Computed values

At the rev-vdW-DF2 level, O absorbed interstitially just under the (111) surface of Pt (the most weakly bound atom of an adsorbed layer of 10.6 O atoms/nm² (5 per cell), with the others left on the surface, most stable site 2.15 to 4.3 Å deep) (remark: the layer reconstructs the surface, and other reconstructions may be lower; a whole plane shifted sideways, so it may depend on the slab's size; metastable, as a structure with a displaced host atom lies lower) shows an O height above the topmost atoms of the clean surface of -2.44 angstrom, a d_min(O–Pt) of 2.05 angstrom, a distance d_O–O to the nearest neighbouring O of the overlayer of 4.41 angstrom and a net Bader charge of O of -0.72 e.